DFT results

Within r2SCAN+rVV10, Rb6PtTe2 (Immm) is found to have a volume of 46.6 Å³/atom.
Bi2MgO6 (P-31m) was studied in r2SCAN+rVV10, where its volume equals 12.7 Å³/atom.